Mg2Zn3Se4Te (R3m), (11-20) surface, 8.2 Å film by HSE06 => theoretical band-gap energy 3.0 eV
AlInAuCuTe4 (I-4, no. 82) by LDA => E_form -0.2 eV/atom
MnAuK2Br6 (P-1, no. 2), substitutional Pb on the K site (Pb_K), substitution level 1/6 by Hartree-Fock (remark: doubtful: the cells may be in different spin or electronic states, so their differences needn't come from the stated change) => largest single-site spin moment (m_max) 4.705 Bohr magnetons
Ca3MgIn4 (P4/mmm) by PBEsol => E_form -0.4 eV/atom
(100) InPt2U2 surface (P42/mnm, no. 136), 3.7 Å slab by r2SCAN (remark: doubtful: it includes the strain energy of another functional's geometry) => E_surf 1.6 J m⁻²
ZrSc3 (C2/m, no. 12), substitutional Ti on the Sc site (Ti_Sc) (site 1 of 3), substitution level 1/24 by PBEsol => density of states within about 0.4 eV of the Fermi energy 1.462 states/eV per atom
SrPdP (I41md) by PBEsol => E_form -1.0 eV/atom
TiZrHf3N5 (R3m, no. 160), substitutional B on the N site (B_N) (site 2 of 5), substitution level 1/20 by MACE-MPA-0 (machine-learned potential) => energy of substitution 2.0 eV
Sn2YLa (Pm, no. 6) by HSE06 => S-wave velocity of the polycrystalline material 2.378 km/s, Debye temperature derived from elastic moduli 254.0 K
Y2ZrAs3 (I4/mmm), (001) surface, 16.8 Å film by mBEEF => workfunction 3.3 eV
TaNb2Mo3 (Cmm2), (100) surface, 9.6 Å film by r2SCAN => mean nearest-neighbor separation 2.588 Å, film thickness measured between the outermost atomic centers 8.005 Å, minimum interatomic distance 2.482 Å
ordered InSe0.75S0.25 (R3m, no. 160) by DSH => theoretical width of the largest electronic gap close to E_F 1.591 eV, theoretical electronic gap between occupied and empty levels 1.591 eV
Sn2TiS6 (R-3, no. 148), two-dimensional structure, 1L by rev-vdW-DF2 => E_form -0.7 eV/atom
(11-20) lead(II) sulfide surface (P63/mmc, no. 194), 12.2 Å slab by PBEsol => E_surf 0.4 J m⁻²
Ca4AsBiO (I4mm, no. 107), substitutional F on the O site (F_O), substitution level 1/5 by optPBE-vdW (remark: doubtful: it includes the strain energy of another functional's geometry) => energy of substitution 1.1 eV
Au2CuTe4 (C2/m, no. 12), substitutional Br on the Te site (Br_Te) (7-fold site), substitution level 1/16 by optB88-vdW => density of states within about 0.4 eV of the Fermi energy 0.481 states/eV per atom